amorphous-phase InGaZnO4, In atom (bonded to 5 O; 3.89 Å from the defect) at interstitial H (charge -1; as a hydroxyl; nearest metals Ga at 2.4 Å, Zn at 2.6 Å, In at 2.8 Å, Ga at 3.1 Å and Zn at 3.3 Å); r²SCAN (remark: such values missed their lab check, which had only other elements; a learned potential made the glass; metals trap two of the electrons, and in HSE06 such forms are almost never as stable as charge +1; includes a lasting rearrangement of the glass); indium-115 quadrupolar coupling C_Q: -218 MHz; electric field gradient asymmetry parameter: 0.89